DFT results

1. non-crystalline InSnHfZnOx (In:Sn:Hf:Zn = 42:24:22:12): r2SCAN+rVV10 (remark: a learned potential made the glass) material density 7.356 g/cm3, elastic modulus (E) 125 GPa, cation coordination number (mean) 5.78, mean bond distance 2.112 Å, per-atom formation energy -2.24 eV per atom
2. a-Co–Hf–Nb–B (58 at.% Co, 10 at.% Hf, 9 at.% Nb and 23 at.% B): r2SCAN (remark: a learned potential made the glass) material density 9.406 g/cm3, mean bond distance 2.488 Å, per-atom formation energy -0.127 eV per atom
3. non-crystalline AlSiPTiOx (Al:Si:P:Ti = 40:25:20:15): r2SCAN+rVV10 (remark: a learned potential made the glass) material density 2.672 g/cm3, elastic modulus (E) 83.0 GPa, cation coordination number (mean) 4.26, mean bond distance 1.711 Å, per-atom formation energy -2.97 eV per atom
4. non-crystalline SiLaBaKOx (Si:La:Ba:K = 75:11:8:6): r2SCAN+rVV10 (remark: a learned potential made the glass) material density 3.176 g/cm3, elastic modulus (E) 56.9 GPa, cation coordination number (mean) 4.76, mean bond distance 2.033 Å, per-atom formation energy -3.08 eV per atom
5. non-crystalline aluminum silicon oxide (Si/(Al+Si) = 0.07): r2SCAN+rVV10 (remark: a learned potential made the glass) material density 3.184 g/cm3, elastic modulus (E) 160 GPa, cation coordination number (mean) 4.60, mean bond distance 1.805 Å, per-atom formation energy -3.21 eV per atom
6. non-crystalline Sb–Se–S (18 at.% Sb, 53 at.% Se and 29 at.% S): r2SCAN+rVV10 (remark: a learned potential made the glass) material density 4.140 g/cm3, elastic modulus (E) 14.1 GPa, mean bond distance 2.434 Å, per-atom formation energy -0.00893 eV per atom
7. non-crystalline TaZrBiOx (Ta:Zr:Bi = 51:28:21): r2SCAN+rVV10 (remark: a learned potential made the glass) material density 7.398 g/cm3, elastic modulus (E) 88.4 GPa, cation coordination number (mean) 5.93, mean bond distance 2.096 Å, per-atom formation energy -2.93 eV per atom
8. non-crystalline Si-Ca-O-N (cation ratio Si:Ca = 75:25, N/(N+O) = 0.18): r2SCAN+rVV10 (remark: a learned potential made the glass) material density 2.694 g/cm3, elastic modulus (E) 82.6 GPa, cation coordination number (mean) 4.50, mean bond distance 1.914 Å, per-atom formation energy -2.70 eV per atom
9. non-crystalline InGeOx (In:Ge = 72:28): r2SCAN+rVV10 (remark: a learned potential made the glass) material density 6.273 g/cm3, elastic modulus (E) 98.5 GPa, cation coordination number (mean) 5.36, mean bond distance 2.072 Å, per-atom formation energy -1.78 eV per atom
10. non-crystalline Si-O-N (N/(N+O) = 0.21): r2SCAN+rVV10 (remark: a learned potential made the glass) material density 2.327 g/cm3, elastic modulus (E) 86.1 GPa, cation coordination number (mean) 3.97, mean bond distance 1.652 Å, per-atom formation energy -2.46 eV per atom
11. non-crystalline Ge–Sb–Te (36 at.% Ge, 31 at.% Sb and 33 at.% Te): r2SCAN+rVV10 (remark: a learned potential made the glass) material density 5.791 g/cm3, elastic modulus (E) 34.5 GPa, average number of nearest neighbors per atom 3.14, mean bond distance 2.731 Å, per-atom formation energy 0.0943 eV per atom
12. non-crystalline Si-Al-Mg-B-O-N (cation ratio Si:Al:Mg:B = 61:15:13:11, N/(N+O) = 0.6): r2SCAN+rVV10 (remark: a learned potential made the glass) material density 2.790 g/cm3, elastic modulus (E) 162 GPa, cation coordination number (mean) 3.99, mean bond distance 1.768 Å, per-atom formation energy -1.78 eV per atom
13. non-crystalline ZnInSnGaOx (Zn:In:Sn:Ga = 54:22:19:5): r2SCAN+rVV10 (remark: a learned potential made the glass) material density 6.131 g/cm3, elastic modulus (E) 105 GPa, cation coordination number (mean) 4.86, mean bond distance 2.046 Å, per-atom formation energy -1.68 eV per atom
14. amorphous Al64Zr19Hf17 oxide: r2SCAN+rVV10 (remark: a learned potential made the glass) material density 5.067 g/cm3, elastic modulus (E) 163 GPa, cation coordination number (mean) 5.35, mean bond distance 1.948 Å, per-atom formation energy -3.41 eV per atom
15. non-crystalline NbTiTeOx (Nb:Ti:Te = 41:25:34): r2SCAN+rVV10 (remark: a learned potential made the glass) material density 4.785 g/cm3, elastic modulus (E) 67.2 GPa, cation coordination number (mean) 5.10, mean bond distance 1.959 Å, per-atom formation energy -2.38 eV per atom
16. a-Fe–Co–P (54 at.% Fe, 23 at.% Co and 23 at.% P): r2SCAN (remark: a learned potential made the glass) material density 7.320 g/cm3, average number of nearest neighbors per atom 12.1, mean bond distance 2.538 Å, per-atom formation energy -0.150 eV per atom